Compound  Symmetry  Case  Theory  Remark  Result
H-terminated Ge(111) (one H per surface Ge atom)  -  etch step (*Ge)GeH2Cl → *GeH + GeHCl(g) (GeHCl leaving), 1.25 nm² slab model  HSE06-D3(BJ)//r2SCAN+rVV10  its k-points omit Γ, so the gap may be too wide; the saddle covers only part of the step  calculated HOMO–LUMO gap of the thin slab at the transition state, including surface states 1.81 eV
α-cristobalite SiO2(101) with 4.9 single silanols per nm²  -  band of the antisymmetric C-H stretch of CH3 bonded to N (the higher in wavenumber of 2 such; 5 modes per cell) at the reacting site after the step O-H* + Mo(NMe2)4 → O-Mo(NMe2)3* + HNMe2, 1.6 nm² cell  r2SCAN+rVV10  the product may have lower forms  mean length of the bonds involved in the stretch 1.092 Å; axial component of the bond's Cartesian interatomic force constant 30.0 eV/Å²
Cd1 Te1  -  vacancy-phosphorus pair (V<sub>Te</sub>–P<sub>Te</sub>), at the energy minimum of the migration path  r²SCAN  not checked against measurements  V<sub>rel</sub> (q = +1, E<sub>F</sub> = VBM) 9.0 Å3; relaxation volume for q = +1, E<sub>F</sub> at the CBM 21.7 Å3
β-Ga2O3 (C2/m) with Nb on 1.67% of the Ga sites (6.3×10²⁰ cm⁻³)  -  periodic array of neutral dopants, site beside 6 O, at the undoped r2SCAN lattice, site symmetry m, no spin-orbit coupling  r²SCAN  not checked against measurements; dopant states pin the Fermi level, so the carrier count is an estimate  total moment μ<sub>tot</sub> per dopant 1.07 μB; Nb local moment 0.83 μB; magnetic moment on the neighbours of Nb 0.00 μB
β-Si<sub>3</sub>N<sub>4</sub>(0001), surface coverage 6.0 NH<sub>2</sub> nm⁻² and 6.0 NH nm⁻²  -  reaction N-H* + Si(nPr)Cl3 → N-Si(nPr)Cl2* + HCl (first ligand exchange), lateral cell area of 1.50 nm²  rev-vdW-DF2//r2SCAN+rVV10  r2SCAN+rVV10 missed its lab check on barriers  activation barrier, largest rise from a minimum to a saddle 0.57 eV; transition-state energy relative to the separated reactants 0.10 eV
V_O with added H near the a-ZrO<sub>2</sub>/a-Al<sub>2</sub>O<sub>3</sub> interface  -  1.8 Å deep in a-ZrO<sub>2</sub>, measured from interface 1  HSE06  one site in one model; not checked against measurements  binding energy relative to interstitial H 5.8 Å into amorphous ZrO<sub>2</sub>, bound positive, Fermi level at the amorphous ZrO<sub>2</sub> conduction band edge -0.17 eV
a-Al<sub>2</sub>O<sub>3</sub> functionalized with OH at 7.2 groups/nm²  -  N atom (bonded to 2 C and Zr; accepting an H bond from O) of intact adsorbed ZrCp(NMe2)3, adsorbate coverage of 0.45 per nm²  r2SCAN ΔSCF on r2SCAN+rVV10 geometries  not checked against measurements; one small patch, and a learned potential made the glass; the surface is metastable, as it has a lower form; at best metastable, as a reacted form is lower; a bond of the surface opens  N 1s core-level shift (CLS) vs. gas-phase CpZr(NMe2)3 N bonded to 2 C and Zr, mean of 3 alike atoms 0.25 eV; initial-state part of the N 1s shift (relative to N bonded to 2 C and Zr in gaseous ZrCp(NMe2)3, a mean over 3 such atoms) 0.98 eV; final-state (screening) part of the N 1s shift (relative to N bonded to 2 C and Zr in gaseous ZrCp(NMe2)3, a mean over 3 such atoms) -0.73 eV
gaseous TeO3  -  name: tellurium trioxide  binary-encounter-Bethe (BEB) theory on G0W0 levels//ωB97X-D3(BJ)  not checked against measurements  Maxwellian electron-impact ionization rate coefficient at T<sub>e</sub> = 2 eV 7.7e-17 m³/s; Maxwellian electron-impact ionization rate coefficient at T<sub>e</sub> = 3 eV 9.1e-16 m³/s; Maxwellian electron-impact ionization rate coefficient at T<sub>e</sub> = 5 eV 7.7e-15 m³/s; Maxwellian electron-impact ionization rate coefficient at T<sub>e</sub> = 10 eV 4.8e-14 m³/s
non-crystalline In-Zn oxide of metal composition In:Zn = 1:3  -  hydroxyl's O at interstitial H (charge +1)  r2SCAN with a full core hole  such values missed their lab check; a learned potential made the glass; some sites include a lasting rearrangement of the glass  change in onset energy of an atom's O K-edge absorption on introducing the defect, highest of 31 sites 2.24 eV; O K-edge NEXAFS onset shift scatter (1σ, N = 31 sites) 0.24 eV; average defect-induced shift in the oxygen K-edge absorption onset over the 6 sites with 2 In and 1 Zn bonded neighbours, each referenced to the same atom without the defect 1.61 eV; average defect-induced shift in the oxygen K-edge absorption onset over the 4 sites with 1 In and 1 Zn bonded neighbours, each referenced to the same atom without the defect 1.63 eV; average defect-induced shift in the oxygen K-edge absorption onset over the 8 sites with 1 In and 2 Zn bonded neighbours, each referenced to the same atom without the defect 1.80 eV; ΔE<sub>onset</sub>(O K-edge), defect minus pristine at the same atom, mean of 12 sites bonded to 3 Zn 1.72 eV
B3 AlP  -  substitutional gadolinium impurity at the aluminum site (Gd<sub>Al</sub>), μ<sub>i</sub> = μ<sub>i</sub>(pure element) for every species  HSE06  the guest's 4f shell is frozen; not checked against measurements  formation energy with the Fermi level at midgap 0.25 eV; equilibrium charge state for a mid-gap Fermi level 0.00 e; charge-state +1 formation energy (E<sub>F</sub> at the VB maximum) 0.02 eV; charge-state 0 formation energy (E<sub>F</sub> at the VB maximum) 0.25 eV
an extra Sc atom in amorphous sp²-bonded BN  -  charge +1, Fermi level at mid-gap, mean over cells' lowest sites  r2SCAN+rVV10 on r2SCAN geometries  not checked against measurements; the glass is a bond-switching model; the guest binds to a flaw of the glass in some cells; an electronic state is unsure; the glass settled further in some cells  solution energy referenced to bulk Sc -3.34 eV; insertion energy relative to an isolated Sc atom -7.54 eV
As1 Ga1  -  tin-nitrogen pair (Sn<sub>Ga</sub>–N<sub>As</sub>), ground-state configuration in each charge state  r²SCAN  the pair may not be bound  E(+/0) - E<sub>VBM</sub> 0.73 eV; pressure coefficient of the energy separation from the VBM up to the (+1/0) level 18 meV/GPa; pressure coefficient of the (+1/0) transition level relative to the conduction band, as depth below the CBM 93 meV/GPa
GaAlSb2  P-4m2  interstitial N, an ordered alloy  G₀W₀@r2SCAN + r2SCAN+rVV10 relaxation energies  a lower state may be missing; spin-orbit coupling matters here, and is left out; not converged with the cell's size; not checked against measurements  E(0/-) - E<sub>VBM</sub> 0.60 eV
an extra Tl atom in porous organosilicate glass (SiCOH) with two methyl groups to three Si  -  charge +1, mean over cells  r2SCAN+rVV10 on r2SCAN geometries  not checked against measurements; the glass is a bond-switching model; a saddle is unconfirmed  barrier for 10 Å migration out of its deepest site 0.51 eV
vapor-phase ligand metathesis of GaH(CH<sub>3</sub>)<sub>2</sub> with AlH<sub>3</sub> giving GaH<sub>2</sub>(CH<sub>3</sub>) and AlH<sub>2</sub>(CH<sub>3</sub>)  -  -  ωB97X-D3(BJ)  -  ΔS<sub>TS</sub> (298 K, 1 bar, singlet, step 2 of 2, vs. separated reactants) -152.2 J/(mol K); ΔZPE‡ relative to separated reactants (singlet path, step 2 of 2) 11.9 kJ mol⁻¹
bare MgO(100)  -  C atom (bonded to 3 F and C; C-F 1.33 to 1.37 Å, C-C 1.53 Å) of intact adsorbed hexafluoroacetylacetone (enol), coverage 0.71 per nm²  r2SCAN ΔSCF on r2SCAN+rVV10 geometries  not checked against measurements; at best metastable, as a reacted form is lower; a bond of the surface opens; less sure, as electrons probably drifted into a level that the hole pulls down  chemical shift of the carbon 1s binding energy relative to carbon bound to 3 F and C in Hhfac vapour, with its heavy neighbours 1.34, 1.34, 1.34 and 1.52 Å away -2.55 eV; final-state (screening) part of the C 1s shift (relative to C bonded to 3 F and C in gaseous Hhfac, 1.34, 1.34, 1.34 and 1.52 Å from its heavy neighbours) -1.01 eV
Ta at the Ir(111)/3C-SiC(111) coincidence interface with Si-terminated SiC  -  one solute per 0.77 nm² of interface, lattice-matched at 4:3 surface cells with a 30° twist, mismatch strain of 1.9% and 1.9% taken up by SiC  RPBE  the same calculation in r2SCAN missed its lab check; an idealized interface, with no sites tried inside the SiC; the conductor would break within itself first; includes a transfer of charge that parted faces wouldn't have  effect of solute on work of separation, per solute atom, Rice-Wang (positive = cohesion-enhancing, negative = embrittling), SiC-side fracture surface carrying the solute 3.62 eV
V_O–2H complex near the o-Hf<sub>0.5</sub>Zr<sub>0.5</sub>O<sub>2</sub>(100)/a-SiO<sub>2</sub> interface  -  at a depth of 3.0 Å in orthorhombic Hf<sub>0.5</sub>Zr<sub>0.5</sub>O<sub>2</sub>, measured from interface 1  r²SCAN  one site in one model; not checked against measurements  total binding energy with respect to 2 isolated H atoms (positive = stable), with the charge state held at +1 3.83 eV; total binding energy with respect to 2 isolated H atoms (positive = stable), with the charge state held at 0 5.73 eV; total binding energy with respect to 2 isolated H atoms (positive = stable), with the charge state held at -1 5.65 eV; total binding energy with respect to 2 isolated H atoms (positive = stable), with the charge state held at -2 5.47 eV; binding energy (positive if bound) relative to 2 free H atoms (Fermi level at the CBM of orthorhombic Hf0.5Zr0.5O2) 5.52 eV
hydrogen interstitial (H_i) in a-In-Mg-Zn-O with In:Mg:Zn = 3:1:2  -  charge -1 (hydroxyl), O–In bond lengths 2.18, 2.24 and 2.27 Å, H to next O 1.76 Å  r²SCAN  a learned potential made the glass; this method's wavenumbers just missed their lab check  O-H stretching frequency in the harmonic approximation 3304 cm⁻¹; oxygen–hydrogen bond length 0.983 Å; H Bader charge 0.60 e
A-type La<sub>2</sub>O<sub>3</sub>  -  substitutional titanium impurity at the lanthanum site (Ti<sub>La</sub>), charge -1, atom: Ti with 4 O at 1.94 to 2.02 Å, part of the defect  HSE06 ΔSCF on r2SCAN geometries  such values missed their lab check, which had only other elements; the ground state's spin is unsure  Ti 2p core-level binding energy shift relative to substitutional Ti on the La site in charge state +1 -3.33 eV
amorphous In-Ga-Zn-O (In:Ga:Zn = 2:3:1)  -  O atom (bonded to 2 In and 1 Ga; 2.81 Å from the defect) at an O vacancy holding one H (charge -1; as H on metal; the missing O was bonded to 2 In, 1 Ga and 1 Zn; nearest metals In at 2.1 Å, Zn at 2.1 Å, Ga at 2.3 Å, In at 2.9 Å and Ga at 3.4 Å)  HSE06 on r2SCAN geometries  such values missed their lab check; a learned potential made the glass; it may ionize in a larger cell; metals trap two of the electrons, and in HSE06 such forms are almost never as stable as charge +1  oxygen-17 quadrupolar coupling C_Q 5.57 MHz
HfSiO4  I41/amd  F on O's site next to a vacancy of O, charge 0, spin 1/2, about Cs symmetry, nucleus: Hf with 6 O at 2.09 to 2.26 Å and 1 F at 2.27 Å, 3.05 Å from the atom with the most spin  r2SCAN on HSE06 geometries  this charge is never the stable one  Voronoi atomic spin population ρ 0.177 electrons
GaN in the flat-layer P6_3/mmc-type hexagonal structure (planarity imposed), 8.33% of cation sites occupied by In  -  Ga<sub>44</sub>In<sub>4</sub>N<sub>48</sub> SQS supercell, one configuration, coherent with wurtzite (0001) at +1% biaxial strain  PBEsol  not checked against measurements  cell parameter a 3.244 Å; lattice constant c 5.027 Å
clean Si(001)-2×1, with its top two layers of Ge  -  band of the As-H stretch of AsH2 bonded to Ge (2 modes per cell) at the reacting site after the step AsH3(g) → AsH2* + H* (at the two atoms of one dimer (bare Ge and bare Ge)), A<sub>cell</sub> = 2.4 nm²  rev-vdW-DF2  the product may have lower forms  intensity-weighted harmonic frequency ΣI_iω_i/ΣI_i 2046 cm⁻¹